formula	case	theory	remark	result
amorphous HfO2 with 6.7 OH per nm²	reaction Hf(NMe2)4 → HfC8H24N4(H)* (in which the surface's O-H bond parts, with what it took from the surface in brackets; Hf(NMe2)4 = tetrakis(dimethylamido)hafnium) at a full inhibitor layer of p-toluidine (bound by toluidine + OH* → C7H8N* + H2O; 4.2 per nm²), less one molecule per cell,, 1.19 nm² cell, gas at 10 Pa	transition-state theory on ωB97M-V//r2SCAN+rVV10	not checked against measurements; one patch of a glass that a learned potential made; with estimated vibrations	activation energy for reaction out of the adsorbed state from the Arrhenius equation at 250 °C 0.61 eV; log k (base 10, k in s⁻¹) for the surface reaction from the adsorbed state at 250 °C 3.2; log10 of the rate constant of the reverse reaction in s⁻¹ at 250 °C 10.7; log10 of the forward rate per site in s⁻¹ at 250 °C, ignoring the reverse reaction -2.1
clean Ru(0001) surface	reaction Si(OH)(OtBu)3 → Si(OH)(OtBu)2* + OtBu* (Si(OH)(OtBu)3 = tris(tert-butoxy)(hydroxy)silane) at a full inhibitor layer of butanethiol (bound by BuSH → C4H9S* + ½ H2; 5.7 per nm²), less one molecule per cell,, 1.57 nm² cell, gas at 10 Pa	transition-state theory on r2SCAN+rVV10	not checked against measurements; from a constrained structure, not a true saddle; the final products' energy is unknown; with estimated vibrations	log10 of the net rate per site in s⁻¹ at 150 °C, ignoring competing reactions -83.4; log10 of the net rate per site in s⁻¹ at 250 °C, ignoring competing reactions -68.2; log10 of the net rate per site in s⁻¹ at 350 °C, ignoring competing reactions -57.9
clean Cu(111) surface	HfCl4 adsorbed on a full inhibitor layer of thiophene (bound by thiophene → C4H3S* + ½ H2; 4.7 per nm²), 1.48 nm² cell, gas at 10 Pa	transition-state theory on rev-vdW-DF2//r2SCAN+rVV10	not checked against measurements; with estimated vibrations	log₁₀ of the equilibrium fractional surface coverage of the undissociated molecule at 250 °C, reactions excluded -10.0
amorphous Al2O3 with 7.2 OH per nm²	reaction O-[C3H9Si]* + MoO2(acac)2 → O-MoO(acac)2(O[C3H9Si])* (MoO2(acac)2 = bis(acetylacetonato)dioxomolybdenum) at a full inhibitor layer of (dimethylamino)trimethylsilane (bound by SiMe3(NMe2) + H* → SiC3H9* + C2H7N; 2.7 per nm²), 1.11 nm² cell	optB88-vdW//r2SCAN+rVV10	not checked against measurements; one patch of a glass that a learned potential made; the slab has a lower form	E_TS relative to the separated reactants 0.68 eV; barrier height measured from the adsorbed state 1.86 eV; ΔE, separated reactants → adsorbed products 0.01 eV
clean W(110) surface	reaction [C5H14NSi]* + ZrCp(NMe2)3 → NMe2* + [C5H14NSi]Zr(C5H5)(NMe2)2* (ZrCp(NMe2)3 = (cyclopentadienyl)tris(dimethylamido)zirconium) at a full inhibitor layer of (dimethylamino)trimethylsilane (bound by SiMe3(NMe2) → SiC5H14N* + ½ H2; 2.0 per nm²), 1.48 nm² cell, gas at 10 Pa	transition-state theory on r2SCAN+rVV10	not checked against measurements; from a constrained structure, not a true saddle; the final products' energy is unknown; with estimated vibrations	log10 of the net rate per site in s⁻¹ at 150 °C, ignoring competing reactions -34.4; log10 of the net rate per site in s⁻¹ at 250 °C, ignoring competing reactions -29.2; log10 of the net rate per site in s⁻¹ at 350 °C, ignoring competing reactions -25.6
low-cristobalite SiO2(101) carrying 4.9 Si-H moieties per nm²	reaction Mo(PhEt)2 → Mo(PhEt)* + PhEt (Mo(PhEt)2 = bis(ethylbenzene)molybdenum), 1.63 nm² cell, gas at 10 Pa	transition-state theory on rev-vdW-DF2//r2SCAN+rVV10	this method missed its lab check on sticking probabilities; a lower path may exist; from a constrained structure, not a true saddle; with estimated vibrations	activation energy for reaction out of the adsorbed state from the Arrhenius equation at 250 °C 2.58 eV; log k (base 10, k in s⁻¹) for the surface reaction from the adsorbed state at 250 °C -11.0; log10 of the reaction probability at 250 °C -24.9
(111) face of TiN with a complete fluorine adlayer in the bulk-continuation nitrogen sites	reaction Ru(dmbd)(CO)3 → Ru(dmbd)(CO)2* + CO (Ru(dmbd)(CO)3 = tricarbonyl(2,3-dimethylbutadiene)ruthenium), 0.93 nm² cell, gas at 10 Pa	transition-state theory on rev-vdW-DF2//r2SCAN+rVV10	this method missed its lab check on sticking probabilities; a higher saddle may lie on the way; an upper limit; the final products' energy is unknown; the product isn't quite the equation's	log10 of the net rate per site in s⁻¹ at 150 °C, ignoring competing reactions -16.4; log10 of the net rate per site in s⁻¹ at 250 °C, ignoring competing reactions -13.3; log10 of the net rate per site in s⁻¹ at 350 °C, ignoring competing reactions -11.2; log10 of the net rate per site in s⁻¹ at 450 °C, ignoring competing reactions -9.6
a-Si3N4 with an areal density of 4.3 per nm² for NH2 and 4.3 per nm² for NH	reaction N-H* + HfCl4 → N-HfCl3* + HCl at a full inhibitor layer of (3-aminopropyl)triethoxysilane (bound by APTES → SiC9H22NO3* + H*; 1.7 per nm²), 1.16 nm² cell	optB88-vdW//r2SCAN+rVV10	not checked against measurements; its edge-sharing tetrahedra may be unusually reactive; one patch of a glass that a learned potential made; other bonds change too; the reference layer relaxed to a lower form; the slab has a lower form	ΔE, separated reactants → adsorbed products -0.97 eV; E(separated products) − E(separated reactants) -0.11 eV